Within RPBE//rev-vdW-DF2, an adlayer of chd on Ru(10-15) (1.35 nm² cell, chd: 1,3-cyclohexadiene) (remark: not checked against measurements) is found to have a mean adsorption energy per adsorbate (negative if bound) (0.7 per nm²) of -1.60 eV, a mean adsorption energy per adsorbate (negative if bound) (1.5 per nm²) of -1.40 eV and a mean adsorption energy per adsorbate (negative if bound) (3.0 per nm²) of -0.68 eV.